| Crystal | Symmetry | System | Method | Remark | Result |
|---|---|---|---|---|---|
| ZrCeO2S2 | R3m | two-dimensional structure, 1 ML | HSE06 | doubtful | conduction band minimum below the vacuum level 5.5 eV |
| Hf4CN3 | Pm-3m | - | r2SCAN | - | electronic density of states near the Fermi level (within about 0.4 eV) 0.250 states/eV per atom |